Relaxed structures from a DFT study of Ti on Al's site at the threading mixed (a+c) dislocation in AlN (P63mc)

They can include metastable forms and reference structures, such as a clean host or a free molecule. Learned potentials proposed many of the starting structures, and made any amorphous part.

The defect in the dipole's cell (Al335N336Ti, charge -1, net moment 2 μB), relaxed in r2SCAN:
672
Lattice="18.421 -18.8895 1.8583 18.7425 18.8895 -2.6399 0 0 9.9566" pbc="T T T"
N 16.719 11.74 -1.464
N 22.896 11.656 -1.542
Al 27.489 7.232 -1.404
N 19.836 11.699 -1.419
Al 25.938 9.852 -1.266
N 21.567 14.377 -1.27
N 15.366 14.489 -1.288
Al 13.502 9.949 -1.158
N 18.49 14.422 -1.223
Al 24.434 7.207 -1.079
Al 26.069 4.577 -1.045
Al 15.112 7.208 -1.001
Al 22.874 9.872 -0.997
Al 24.462 12.519 -1.014
N 20.395 17.1 -0.961
Al 18.259 7.217 -0.884
Al 21.366 7.203 -0.91
Al 16.656 9.924 -0.938
Al 19.786 9.897 -0.888
Al 15.152 12.654 -0.91
N 17.314 17.158 -0.94
Al 27.887 2.024 -0.778
Al 16.834 4.518 -0.799
Al 19.957 4.52 -0.771
Al 23.036 4.519 -0.845
Al 18.302 12.603 -0.782
Al 21.407 12.571 -0.815
Al 31.395 1.262 -0.675
Al 24.844 1.847 -0.683
Al 34.501 1.006 -0.625
Al 18.679 1.82 -0.582
Al 21.767 1.818 -0.609
Al 16.967 15.334 -0.565
Al 20.076 15.285 -0.56
Al 29.59 -0.502 -0.547
Al 26.669 -0.814 -0.415
N 31.877 4.683 -0.287
Al 18.903 18.01 -0.258
Al 9.441 0.452 -0.071
Al 33.415 3.711 -0.083
N 30.506 -4.258 0.029
N 7.095 4.409 -0.015
Al 28.694 -3.485 0.062
Al 6.553 0.775 0.058
Al 3.497 0.866 0.07
Al 13.18 -3.684 0.238
N 28.988 4.634 0.338
N 8.834 7.089 0.297
Al 5.43 3.535 0.391
N 10.401 9.895 0.438
Al 30.392 -6.123 0.513
N 10.377 4.265 0.48
N 27.442 7.246 0.476
N 8.721 -4.671 0.638
Al 8.621 3.432 0.603
N 11.966 7.111 0.649
N 25.899 9.878 0.619
Al 11.769 -6.377 0.714
Al 30.56 3.854 0.745
Al 7.194 6.204 0.698
N 7.174 -7.279 0.796
N 26.055 4.557 0.835
N 24.415 7.21 0.808
N 13.523 9.937 0.76
N 32.654 -1.565 0.945
Al 29.021 6.391 0.896
N 15.128 7.192 0.912
N 22.851 9.888 0.895
N 24.414 12.558 0.873
Al 10.257 -9.025 0.982
Al 10.275 -3.88 1.006
Al 32.208 -3.431 1.042
N 13.678 4.41 0.963
N 23.043 4.508 1.048
Al 10.364 6.124 1.04
N 18.269 7.211 1.02
N 21.365 7.202 0.986
Al 27.473 9.001 1.046
N 16.665 9.929 0.971
N 19.78 9.907 1.012
N 15.155 12.67 0.998
N 27.93 1.949 1.106
N 16.854 4.496 1.109
N 19.973 4.507 1.129
N 18.287 12.623 1.121
N 21.375 12.597 1.081
Al 8.745 -6.42 1.208
N 5.825 -4.579 1.172
N 31.407 1.403 1.222
N 24.864 1.824 1.215
Al 11.937 8.974 1.188
N 29.56 -0.548 1.33
N 34.499 1.043 1.279
N 12.5 1.61 1.329
N 15.605 1.763 1.313
N 18.699 1.802 1.321
N 21.785 1.803 1.292
Al 25.983 6.342 1.311
N 20.023 15.322 1.339
N 16.914 15.362 1.334
Al 27.627 3.739 1.392
Al 13.556 6.261 1.416
Al 24.408 8.983 1.375
Al 13.509 11.785 1.355
N 7.796 -1.973 1.503
N 20.518 -0.907 1.525
N 23.597 -0.9 1.501
N 26.659 -0.839 1.478
Al 12.159 3.441 1.54
Al 22.927 6.305 1.544
Al 15.074 9.028 1.46
Al 22.909 11.651 1.547
N 4.729 -1.838 1.612
N 11.319 -1.335 1.635
N 14.35 -0.996 1.636
N 17.435 -0.918 1.567
Al 34.264 -0.798 1.633
Al 24.615 3.63 1.636
Al 16.713 6.318 1.597
Al 19.837 6.314 1.635
Al 18.218 9.019 1.587
Al 21.33 8.991 1.557
Al 16.685 11.736 1.613
N 18.856 18.052 1.639
N 22.324 -14.39 1.714
N 19.21 -14.336 1.733
Al 7.385 -3.754 1.734
N 19.237 -3.614 1.75
N 22.331 -3.618 1.72
Al 15.321 3.585 1.716
Al 21.548 3.611 1.749
Al 19.825 11.69 1.66
Al 15.23 14.477 1.708
N 25.452 -3.595 1.764
Al 31.32 -0.525 1.76
N 9.414 0.482 1.792
Al 18.449 3.616 1.774
N 33.39 3.787 1.787
Al 18.441 14.397 1.842
Al 21.543 14.356 1.811
N 16.156 -14.265 1.894
N 20.932 -11.687 1.874
N 24.077 -11.741 1.928
N 22.545 -9.023 1.929
N 20.934 -6.318 1.87
N 24.057 -6.326 1.9
N 16.172 -3.634 1.865
N 6.56 0.814 1.948
Al 23.37 0.916 1.927
Al 26.467 0.988 1.861
Al 29.558 1.342 1.895
Al 18.843 -17.975 1.958
N 17.836 -11.643 1.977
N 19.429 -8.992 1.959
N 25.689 -9.036 2.045
N 17.841 -6.308 1.962
Al 4.396 -3.647 1.989
N 28.628 -3.487 1.954
Al 14.127 0.835 2.01
N 3.513 0.894 1.968
Al 17.196 0.899 1.989
Al 20.28 0.907 1.969
Al 33.03 2.005 2.036
N 16.343 -8.979 2.135
N 27.207 -6.278 2.063
N 13.153 -3.76 2.105
Al 17.276 17.122 2.129
Al 20.361 17.073 2.112
Al 20.732 -15.298 2.219
N 14.779 -6.342 2.189
Al 19.015 -1.802 2.204
Al 22.098 -1.801 2.171
Al 25.189 -1.769 2.169
Al 28.281 -1.648 2.159
Al 11.173 0.522 2.178
Al 17.666 -15.253 2.304
N 14.77 -11.605 2.256
Al 15.946 -1.824 2.283
Al 9.485 -1.485 2.335
Al 6.343 -1.021 2.284
Al 3.243 -0.927 2.344
N 5.451 3.568 2.298
Al 22.473 -12.619 2.425
N 30.403 -6.192 2.417
Al 20.809 -4.507 2.37
Al 23.922 -4.5 2.379
Al 12.899 -1.97 2.398
Al 19.374 -12.581 2.455
Al 20.983 -9.904 2.511
Al 24.103 -9.933 2.55
N 13.268 -8.974 2.455
Al 19.404 -7.2 2.523
Al 22.504 -7.213 2.486
Al 17.739 -4.506 2.453
Al 27.082 -4.425 2.5
N 8.634 3.433 2.493
N 30.423 3.724 2.516
Al 16.319 -12.535 2.649
Al 17.901 -9.879 2.622
Al 25.644 -7.201 2.583
N 11.717 -6.346 2.593
N 7.218 6.216 2.608
N 11.727 -11.599 2.676
Al 27.244 -9.953 2.739
Al 16.345 -7.203 2.696
Al 14.719 -4.553 2.656
Al 8.191 1.592 2.651
Al 5.109 1.739 2.661
Al 2.026 1.799 2.667
Al 28.797 -7.136 2.833
N 10.148 -3.665 2.776
Al 31.964 4.613 2.824
N 28.959 6.362 2.777
N 8.839 8.912 2.797
Al 14.842 -9.856 2.887
N 10.207 -8.999 2.863
N 27.425 8.979 2.93
Al 13.298 -7.212 3.016
Al 30.367 -4.338 2.991
N 32.137 -3.448 2.967
Al 7.097 4.371 3.048
N 10.418 6.119 2.963
Al 13.298 -12.485 3.05
N 8.691 -6.366 3.087
Al 11.706 -4.558 3.109
N 11.972 8.955 3.106
N 25.929 6.313 3.197
Al 11.789 -9.859 3.273
N 27.526 3.673 3.257
N 13.586 6.242 3.326
N 24.371 8.967 3.264
N 13.541 11.799 3.268
N 12.143 3.447 3.433
N 22.887 6.283 3.439
Al 8.802 7.08 3.359
N 15.094 9.024 3.37
N 22.895 11.657 3.437
Al 10.264 -7.253 3.456
N 34.217 -0.771 3.521
N 24.549 3.594 3.528
Al 29.097 4.613 3.458
N 16.71 6.303 3.503
N 19.813 6.298 3.535
N 18.217 9.019 3.49
N 21.312 8.985 3.454
Al 10.364 9.894 3.507
N 16.7 11.763 3.522
N 7.286 -3.668 3.6
N 31.292 -0.537 3.632
N 15.3 3.562 3.623
N 21.499 3.582 3.648
Al 10.421 4.297 3.566
Al 27.489 7.231 3.575
N 19.831 11.702 3.56
N 18.416 3.59 3.678
Al 11.949 7.129 3.71
Al 25.938 9.852 3.713
N 18.487 14.426 3.746
N 21.566 14.377 3.706
N 15.328 14.558 3.652
Al 8.838 -4.63 3.756
N 23.316 0.881 3.828
N 26.413 0.954 3.762
N 29.517 1.304 3.781
Al 13.495 9.96 3.822
N 18.855 -17.946 3.859
Al 7.22 -7.263 3.894
N 4.329 -3.601 3.88
N 14.1 0.799 3.906
N 17.159 0.865 3.888
N 20.233 0.874 3.87
N 33.016 2.047 3.914
Al 26.068 4.577 3.932
Al 24.434 7.208 3.899
Al 32.61 -1.693 3.994
Al 13.655 4.457 4.024
Al 15.11 7.213 3.977
Al 16.647 9.937 4.039
Al 22.874 9.872 3.981
Al 24.462 12.519 3.963
N 20.396 17.102 4.015
N 17.317 17.173 4.036
N 20.747 -15.272 4.122
N 18.969 -1.836 4.103
N 22.05 -1.833 4.072
N 25.139 -1.802 4.071
N 28.222 -1.683 4.05
N 11.154 0.551 4.053
Al 23.034 4.52 4.133
Al 18.256 7.222 4.094
Al 21.365 7.204 4.068
Al 19.783 9.9 4.09
Al 15.122 12.7 4.057
N 17.67 -15.224 4.199
N 15.902 -1.863 4.179
N 9.428 -1.382 4.237
N 6.286 -0.967 4.187
N 3.188 -0.88 4.244
Al 27.883 2.021 4.196
Al 16.833 4.52 4.179
Al 19.956 4.522 4.207
Al 18.298 12.609 4.196
Al 21.405 12.571 4.163
N 22.483 -12.599 4.328
Al 5.835 -4.601 4.27
N 17.691 -4.535 4.346
N 20.767 -4.532 4.269
N 23.876 -4.527 4.284
N 12.879 -2.025 4.277
Al 34.475 0.977 4.339
Al 31.385 1.241 4.296
Al 24.838 1.85 4.294
N 19.372 -12.562 4.352
N 20.973 -9.898 4.41
N 19.374 -7.21 4.419
N 22.485 -7.225 4.389
N 27.002 -4.468 4.398
Al 29.561 -0.515 4.44
Al 12.502 1.678 4.399
Al 15.589 1.795 4.388
Al 18.678 1.821 4.397
Al 21.763 1.82 4.37
Al 16.991 15.349 4.409
Al 20.08 15.287 4.415
N 16.303 -12.511 4.535
N 17.878 -9.872 4.514
N 24.107 -9.933 4.457
N 25.633 -7.224 4.493
N 14.655 -4.589 4.54
N 8.14 1.654 4.542
Al 17.366 -17.037 4.585
N 16.3 -7.216 4.584
Al 7.741 -2.046 4.601
Al 17.419 -0.893 4.644
Al 20.498 -0.889 4.603
Al 23.575 -0.88 4.581
Al 26.639 -0.804 4.562
N 1.982 1.842 4.566
N 5.068 1.786 4.56
N 28.787 -7.197 4.745
Al 4.694 -1.87 4.689
Al 11.289 -1.214 4.729
Al 14.337 -0.952 4.712
N 31.876 4.674 4.69
Al 18.912 18.016 4.721
Al 19.244 -14.373 4.815
Al 22.343 -14.42 4.788
N 14.803 -9.86 4.772
N 30.089 -4.439 4.79
Al 19.223 -3.596 4.83
Al 22.305 -3.601 4.796
Al 25.407 -3.572 4.842
N 13.256 -12.495 4.927
N 13.24 -7.238 4.9
Al 20.927 -6.306 4.948
Al 9.44 0.452 4.908
Al 33.413 3.698 4.892
Al 16.212 -14.31 4.986
Al 24.073 -11.752 4.997
Al 20.946 -11.701 4.952
Al 19.44 -8.991 5.041
Al 22.541 -9.02 5.004
Al 17.847 -6.296 5.046
Al 24.038 -6.309 4.971
N 11.622 -4.637 4.977
Al 16.171 -3.608 4.95
Al 28.532 -3.486 4.992
Al 6.55 0.775 5.036
Al 3.491 0.865 5.047
N 7.094 4.409 4.964
Al 17.871 -11.66 5.064
Al 25.67 -9.033 5.111
Al 27.175 -6.252 5.124
N 11.742 -9.879 5.155
Al 16.371 -8.978 5.225
Al 13.179 -3.684 5.217
Al 14.827 -11.629 5.35
N 10.207 -7.283 5.336
Al 14.8 -6.323 5.283
N 28.998 4.627 5.319
N 8.833 7.089 5.277
Al 5.429 3.534 5.369
N 10.395 9.894 5.425
Al 13.312 -8.988 5.55
Al 30.303 -6.149 5.472
N 10.377 4.265 5.459
N 27.444 7.243 5.454
N 8.721 -4.671 5.617
Al 8.62 3.433 5.581
N 11.967 7.112 5.628
N 25.901 9.877 5.597
Al 11.769 -6.378 5.693
Al 30.568 3.83 5.726
Al 7.194 6.204 5.678
N 13.528 9.944 5.738
Al 11.788 -11.629 5.775
N 7.173 -7.279 5.775
N 26.054 4.558 5.813
N 24.415 7.21 5.786
N 32.678 -1.512 5.911
N 13.678 4.41 5.941
Al 29.025 6.386 5.873
N 15.128 7.194 5.89
N 16.665 9.932 5.947
N 22.852 9.887 5.873
N 24.416 12.557 5.851
Al 10.257 -9.026 5.961
Al 10.275 -3.881 5.984
N 23.042 4.509 6.026
Al 10.365 6.125 6.018
N 18.268 7.212 5.997
N 21.365 7.202 5.964
Al 27.475 8.999 6.024
N 19.781 9.906 5.99
N 15.166 12.707 5.97
N 27.927 1.954 6.082
N 16.854 4.497 6.087
N 19.972 4.508 6.107
N 18.296 12.626 6.1
N 21.379 12.596 6.059
Al 8.745 -6.42 6.186
N 5.825 -4.579 6.15
N 34.499 1.066 6.246
N 31.397 1.431 6.19
N 24.859 1.829 6.193
Al 11.94 8.978 6.164
N 29.549 -0.523 6.315
N 12.5 1.61 6.308
N 15.604 1.763 6.292
N 18.698 1.802 6.299
N 21.783 1.804 6.27
Al 25.984 6.343 6.289
Al 13.515 11.799 6.323
N 20.049 15.324 6.315
N 16.993 15.376 6.313
Al 32.422 -3.29 6.354
Al 27.627 3.742 6.367
Al 13.557 6.262 6.394
Al 15.075 9.029 6.438
Al 24.409 8.982 6.353
N 17.323 -16.996 6.481
N 7.796 -1.973 6.48
N 17.434 -0.918 6.545
N 20.515 -0.907 6.504
N 23.59 -0.898 6.481
N 26.637 -0.819 6.454
Al 12.159 3.441 6.518
Al 22.928 6.306 6.523
Al 21.331 8.99 6.536
Al 22.912 11.65 6.525
N 4.729 -1.838 6.59
N 11.318 -1.335 6.612
N 14.349 -0.996 6.615
Al 34.29 -0.76 6.616
Al 24.614 3.634 6.615
Al 16.713 6.319 6.575
Al 19.837 6.314 6.613
Al 18.218 9.019 6.564
Al 16.689 11.737 6.581
Al 19.83 11.687 6.638
N 18.882 18.061 6.619
N 22.322 -14.391 6.692
N 19.206 -14.34 6.711
Al 7.385 -3.754 6.712
N 19.234 -3.614 6.729
N 22.321 -3.619 6.7
N 25.424 -3.592 6.75
Al 31.313 -0.511 6.733
Al 15.321 3.585 6.695
Al 21.547 3.612 6.727
N 20.932 -6.319 6.849
N 16.17 -3.634 6.843
N 9.414 0.483 6.771
Al 26.461 1 6.841
Al 18.449 3.616 6.752
N 33.389 3.794 6.765
Al 18.485 14.396 6.83
Al 21.558 14.354 6.791
Al 15.37 14.482 6.777
Al 18.832 -17.98 6.934
N 16.152 -14.271 6.871
N 20.93 -11.689 6.852
N 24.077 -11.741 6.907
N 19.428 -8.993 6.938
N 22.544 -9.024 6.908
N 17.84 -6.309 6.94
N 24.052 -6.325 6.878
N 28.504 -3.423 6.855
N 6.56 0.815 6.926
N 3.513 0.896 6.946
Al 20.279 0.907 6.948
Al 23.368 0.917 6.906
Al 29.554 1.357 6.877
N 17.835 -11.646 6.956
N 25.688 -9.036 7.023
N 27.199 -6.266 7.04
Al 4.397 -3.647 6.966
Al 14.127 0.835 6.989
Al 17.195 0.899 6.967
Al 33.029 2.014 7.018
N 16.343 -8.98 7.114
N 13.153 -3.76 7.083
Al 25.183 -1.765 7.149
Al 28.258 -1.623 7.12
Al 17.311 17.133 7.113
Al 20.377 17.074 7.094
Al 20.729 -15.299 7.197
N 14.77 -11.609 7.234
N 14.778 -6.342 7.167
Al 19.014 -1.802 7.183
Al 22.095 -1.801 7.151
Al 11.174 0.522 7.156
Al 17.661 -15.261 7.28
Al 20.805 -4.508 7.349
Al 15.945 -1.824 7.262
Al 9.485 -1.486 7.314
Al 6.344 -1.021 7.262
Al 3.245 -0.926 7.322
N 5.452 3.569 7.276
Al 19.373 -12.583 7.433
Al 22.472 -12.62 7.404
N 13.269 -8.976 7.434
N 30.382 -6.209 7.4
Al 17.737 -4.507 7.431
Al 23.912 -4.501 7.362
Al 12.898 -1.97 7.376
Al 20.982 -9.905 7.489
Al 24.103 -9.932 7.528
Al 19.403 -7.201 7.502
Al 22.502 -7.214 7.464
Al 27.073 -4.407 7.479
N 8.634 3.434 7.471
N 30.423 3.727 7.502
Al 16.318 -12.539 7.627
Al 17.9 -9.881 7.601
Al 25.643 -7.197 7.556
N 11.718 -6.346 7.571
Al 14.718 -4.553 7.635
Al 8.191 1.593 7.63
Al 5.11 1.741 7.639
Al 2.027 1.802 7.645
N 7.221 6.221 7.587
N 11.729 -11.602 7.654
Al 27.241 -9.954 7.721
Al 16.345 -7.204 7.674
N 10.208 -9 7.841
Al 28.789 -7.133 7.815
Ti 30.416 -4.167 7.822
N 10.149 -3.665 7.754
Al 31.962 4.618 7.803
N 28.959 6.364 7.754
Al 14.841 -9.858 7.865
N 10.419 6.122 7.94
N 27.425 8.979 7.908
Al 13.297 -12.492 8.027
Al 13.298 -7.213 7.994
Al 7.098 4.374 8.027
N 8.692 -6.367 8.065
Al 11.707 -4.559 8.087
N 11.977 8.958 8.081
N 32.421 -3.274 8.196
N 27.525 3.672 8.233
N 25.929 6.312 8.176
N 24.372 8.967 8.242
N 13.572 11.78 8.241
Al 11.79 -9.861 8.251
N 13.586 6.242 8.305
Al 8.806 7.087 8.338
N 15.101 9.017 8.349
Al 10.265 -7.254 8.434
N 12.143 3.448 8.411
Al 29.094 4.617 8.434
N 22.888 6.282 8.417
N 21.314 8.983 8.432
N 34.284 -0.711 8.506
N 24.551 3.592 8.507
Al 10.421 4.299 8.544
N 16.712 6.3 8.481
N 19.815 6.295 8.513
N 18.223 9.012 8.468
Al 10.382 9.914 8.483
N 7.289 -3.669 8.577
N 31.326 -0.503 8.601
N 15.3 3.561 8.602
N 21.501 3.581 8.626
Al 8.84 -4.63 8.734
N 26.423 0.95 8.745
N 18.417 3.589 8.656
Al 11.949 7.131 8.688
N 18.854 -17.941 8.836
N 20.236 0.873 8.849
N 23.321 0.879 8.807
N 29.526 1.318 8.767
Al 7.222 -7.264 8.872
N 4.338 -3.601 8.857
N 14.1 0.799 8.884
N 17.16 0.865 8.867
N 33.029 2.062 8.901
N 28.269 -1.689 9.03
Al 32.701 -1.586 9.015
N 11.155 0.551 9.031
Al 13.655 4.456 9.002
N 20.748 -15.27 9.1
N 18.974 -1.836 9.082
N 22.061 -1.834 9.052
N 25.163 -1.802 9.052
N 17.67 -15.218 9.174
Al 5.841 -4.602 9.248
N 20.779 -4.53 9.249
N 15.904 -1.863 9.158
N 9.43 -1.382 9.216
N 6.29 -0.967 9.165
N 3.199 -0.878 9.222
N 19.373 -12.56 9.329
N 22.484 -12.597 9.306
N 17.695 -4.534 9.325
N 23.91 -4.523 9.269
N 12.88 -2.025 9.255
N 20.975 -9.896 9.389
N 24.112 -9.929 9.435
N 19.377 -7.209 9.398
N 22.492 -7.221 9.368
N 27.118 -4.452 9.404
Al 12.502 1.678 9.377
Al 15.589 1.795 9.366
N 16.303 -12.509 9.513
N 17.879 -9.871 9.493
N 25.652 -7.213 9.471
N 14.657 -4.588 9.519
N 8.142 1.655 9.521
N 1.99 1.846 9.545
N 5.072 1.787 9.538
Al 17.369 -17.027 9.562
N 27.27 -9.963 9.637
N 16.302 -7.215 9.563
Al 7.744 -2.047 9.58
Al 17.422 -0.894 9.623
Al 20.504 -0.89 9.581
Al 23.589 -0.882 9.559
N 28.834 -7.141 9.735
Al 4.701 -1.871 9.668
Al 11.29 -1.214 9.708
Al 14.338 -0.952 9.69
Al 19.245 -14.37 9.793
Al 22.344 -14.418 9.767
N 14.803 -9.859 9.75
Al 19.229 -3.596 9.808
Al 22.323 -3.601 9.775
Al 25.459 -3.57 9.818
N 13.255 -12.492 9.905
Al 20.947 -11.699 9.931
N 13.241 -7.237 9.878
Al 20.932 -6.305 9.927
Al 16.173 -3.608 9.929
Al 16.212 -14.307 9.964
Al 17.872 -11.658 10.042
Al 24.074 -11.749 9.976
Al 19.442 -8.99 10.019
Al 22.544 -9.018 9.983
Al 17.849 -6.295 10.024
Al 24.048 -6.308 9.951
N 11.622 -4.637 9.955
N 11.742 -9.878 10.133
Al 25.675 -9.027 10.091
Al 27.196 -6.25 10.113
Al 16.372 -8.977 10.203
Al 14.827 -11.627 10.327
N 10.207 -7.282 10.314
Al 14.801 -6.322 10.261
Al 13.313 -8.988 10.528
Al 11.788 -11.628 10.753
N 17.339 -16.98 11.461
